Computed values

transition-state theory on ωB97M-V//r²SCAN+rVV10 run on amorphous Al2O3 with 7.2×10¹⁴ OH/cm², Mo(CO)6 adsorbed on a full inhibitor layer of (dimethylamino)trimethylsilane (bound by SiMe3(NMe2) + H* → SiC3H9* + C2H7N; 2.7 per nm²), 1.11 nm² cell (remark: not checked against measurements; one patch of a glass that a learned potential made; the slab has a lower form; with estimated vibrations) finished: Arrhenius activation energy of molecular desorption (250 °C) = 0.56 eV, log10 of the rate constant of molecular desorption in s⁻¹ (150 °C) = 9.7, log10 of the rate constant of molecular desorption in s⁻¹ (250 °C) = 11.0, log10 of the rate constant of molecular desorption in s⁻¹ (350 °C) = 11.9
r²SCAN+rVV10 run on bare Mo(110), C atom (bonded to H and 2 C) of intact adsorbed Pt(MeCp)Me3, coverage 0.89 per nm² (remark: partly dissociated, with a bond stretched by over 18%) finished: bond length C-H = 1.08 Å, shortest bond length C-C = 1.40 Å, longest bond length C-C = 1.43 Å, height above the adsorbate-free surface's top heavy atom = 3.4 Å
LAK on r²SCAN geometries run on a-InGaZnO4 (low density, 5.24 g/cc), Zn atom (neighbours O at 1.93, 1.94 and 2.06 Å; nearest metal Zn at 2.86 Å; 1.97 Å from the defect) at an O vacancy (charge +1; the missing O was bonded to 1 Ga and 2 Zn; nearest metals Ga at 1.8 Å, Zn at 2.0 Å, Zn at 2.2 Å, Zn at 3.0 Å and Ga at 3.6 Å) (remark: a learned potential made the glass; this form is never the stable one in HSE06) finished: net s spin on the atom (in its PAW sphere) = 0.028 electrons, net p spin on the atom (in its PAW sphere) = 0.030 electrons, net d spin on the atom (in its PAW sphere) = 0.009 electrons
DFT-r2SCAN run on B1 Pd4 Sr1 (Pnma), r2SCAN structure, axes b < a < c finished: ballistic conductance per area (across the (111) plane) = 0.330 ×10¹⁵ S/m²
HSE06 (partly with r²SCAN force constants) + T-matrix and Boltzmann transport run on rutile germanium oxide, gallium-for-germanium substitution, charge -1, no free-carrier scattering, 1e20 defects/cm³, averaged over directions (remark: the same calculation in r2SCAN missed its lab check on dopants that give free carriers; the defect's scattering is probably a little low) finished: lattice thermal conductivity at 200 K = 87.8 W/(m K), lattice thermal conductivity at 400 K = 35.2 W/(m K), lattice thermal conductivity at 600 K = 22.2 W/(m K)
transition-state theory on optB88-vdW//r²SCAN+rVV10 run on amorphous HfO2 with 6.7×10¹⁴ OH/cm², hexamethyldisilazane adsorbed, 1.19 nm² cell, gas at 10 Pa (remark: not checked against measurements; one patch of a glass that a learned potential made) finished: log10 of the equilibrium fractional coverage by the intact molecule, ignoring reactions (250 °C) = -4.0
ωB97M-V without VV10//ωB97X-D3(BJ) run on gaseous MoFCl, name: chlorofluoromolybdenum (remark: not checked against measurements) finished: mean static electronic polarizability = 8.49 Å³
HISS run on missing oxygen atom in amorphous In-Zn oxide with an In-to-Zn atomic ratio of 1:3, 153-atom sample no. 6 (remark: a learned potential made the glass; not checked against measurements; corrected for the glass's own relaxation) finished: long-range migration barrier from the deepest site (charge +2) = 1.62 eV
PBEsol (partly with r²SCAN force constants) + T-matrix and Boltzmann transport run on diamond-cubic Ge (Fd-3m), interstitial Na, charge +1, no free-carrier scattering, 1e20 defects/cm³, 300 K, relaxation-time approximation (remark: the same calculation in r2SCAN missed its lab check on dopants that give free carriers; the host's gap nearly or wholly closes in this functional) finished: phonon frequency (below which 50% of the heat is carried) = 1.1 THz, phonon mean free path (below which 50% of the heat is carried) = 720 nm
r²SCAN on HSE06 geometries run on elemental silicon (Si), tin–vacancy pair, charge 0, spin 1, about D3d symmetry, nucleus: Sn with 6 Si at 2.86 Å, part of the defect, 2.86 Å from the atom with the most spin (remark: the ground state is unsure) finished: net spin on the atom (in its Voronoi cell) = -0.034 electrons
r²SCAN ΔSCF on r²SCAN+rVV10 geometries run on pristine Ru(0001), O atom (bonded to C and Al, and to Ru of the surface) of intact adsorbed AlMe2(OiPr), coverage 0.99 per nm² (remark: its lab check passed, but had no case like this; at best metastable, as a reacted form is lower) finished: core-level O 1s binding energy (from the Fermi level, calibrated to one measured line) = 531.41 eV
HSE06 on r²SCAN+rVV10 geometries run on non-polar orthorhombic (Pbcn) HfO2 with Y on 6.25% of the cation sites and compensating vacancies on 1.56% of the O sites, with the dopants filling adjacent cation planes in turn, normal to the polar phase's b axis, stress-free, Hf30Y2O63 cell (remark: not checked against measurements) finished: energy relative to the polar Pca21 phase = 22.4 meV per formula unit